Q: What does DFT-PBEsol give for a neutral Ta vacancy in Ta4CoSi [I422] (24-atom cell)?
A: The average DOS within approximately ±0.4 eV of the Fermi level is 0.879 states/eV per atom.

Q: What does DFT-HSE06 give for a neutral vacancy on the titanium sublattice (next to 3 C, 2 N and 1 O) in Ti8C4N3O [R-3m] (32-site supercell)?
A: The average DOS within approximately ±0.4 eV of the Fermi level is 0.218 states/eV per atom.

Q: What does DFT-HSE06 give for gold incorporated on the hafnium sublattice in B1 hafnium nitride (site fraction 1/27)?
A: The average DOS within approximately ±0.4 eV of the Fermi level is 0.219 states/eV per atom.

Q: What does DFT-PBEsol give for YSr4Te5 [I4/m]?
A: The average DOS within approximately ±0.4 eV of the Fermi level is 0.311 states/eV per atom.